Computed values

* Ag₂GaBO₄ (I4̄, no. 82): strained cells' levels (r²SCAN, without spin-orbit coupling) CBM deformation potential E_def 4.1 eV
* In2Ga4O9 (P-3c1): strained cells' levels (r²SCAN, without spin-orbit coupling) CBM deformation potential E_def 8.3 eV
* SnSe (Pnma, no. 62): strained cells' levels (r²SCAN, without spin-orbit coupling) CBM deformation potential E_def 4.4 eV
* Al2BiP (I-42d): strained cells' levels (r²SCAN, without spin-orbit coupling) CBM deformation potential E_def 2.4 eV
* Ba₂ZnS₃ (Pnma, no. 62): strained cells' levels (r²SCAN, without spin-orbit coupling) CBM deformation potential E_def 2.3 eV
* BaU₂O₇ (I4₁/amd, no. 141): strained cells' levels (r²SCAN, without spin-orbit coupling) CBM deformation potential E_def 0.4 eV
* CuZn₂GaS₄ (I4̄2m, no. 121): strained cells' levels (r²SCAN, without spin-orbit coupling) CBM deformation potential E_def 6.9 eV
* Rh₂Sn₃S₃ (R3̄, no. 148): strained cells' levels (r²SCAN, without spin-orbit coupling) CBM deformation potential E_def 3.1 eV
* Cd₂Si₂BiAs₃ (C2, no. 5): strained cells' levels (r²SCAN, without spin-orbit coupling) CBM deformation potential E_def 6.4 eV
* Zn₂Si₂BiAs₃ (C2, no. 5): strained cells' levels (r²SCAN, without spin-orbit coupling) CBM deformation potential E_def 5.7 eV
* K₃Sb (P6₃/mmc, no. 194): strained cells' levels (r²SCAN, without spin-orbit coupling) CBM deformation potential E_def 0.6 eV
* Ba₃W₂O₉ (R3̄c, no. 167), temperature: 900, bands: hse06, carriers: electrons, doping: 19: strained cells' levels (r²SCAN, without spin-orbit coupling) CBM deformation potential E_def 1.3 eV
* chalcopyrite BeSiSb₂ (I4̄2d, no. 122): strained cells' levels (r²SCAN, without spin-orbit coupling) CBM deformation potential E_def 1.6 eV
* PtSnTe (P2₁3, no. 198): strained cells' levels (r²SCAN, without spin-orbit coupling) CBM deformation potential E_def 2.9 eV
* Ag₂InAlSe₂S₂ (C2, no. 5): strained cells' levels (r²SCAN, without spin-orbit coupling) CBM deformation potential E_def 4.5 eV
* BiRuTe (P2₁/c, no. 14): strained cells' levels (r²SCAN, without spin-orbit coupling) CBM deformation potential E_def 2.4 eV
* Al₂SiTe (I4̄2d, no. 122): strained cells' levels (r²SCAN, without spin-orbit coupling) CBM deformation potential E_def 2.3 eV
* AuGaTeS (Cc, no. 9): strained cells' levels (r²SCAN, without spin-orbit coupling) CBM deformation potential E_def 1.1 eV
* CsLaZnTe₃ (Cmcm, no. 63): strained cells' levels (r²SCAN, without spin-orbit coupling) CBM deformation potential E_def 0.9 eV
* SiTe₂ (C2/c, no. 15), temperature: 600, bands: hse06, carriers: electrons, doping: 19: strained cells' levels (r²SCAN, without spin-orbit coupling) CBM deformation potential E_def 0.4 eV
* Sc₃InSe₆ (R3, no. 146): strained cells' levels (r²SCAN, without spin-orbit coupling) CBM deformation potential E_def 0.3 eV
* Cu₂MgSiS₄ (Pmn2₁, no. 31): strained cells' levels (r²SCAN, without spin-orbit coupling) CBM deformation potential E_def 4.9 eV
* U₂V₂O₁₁ (P2₁/c, no. 14): strained cells' levels (r²SCAN, without spin-orbit coupling) CBM deformation potential E_def 1.5 eV
* Hf₃GeO₈ (I4̄2m, no. 121): strained cells' levels (r²SCAN, without spin-orbit coupling) CBM deformation potential E_def 2.4 eV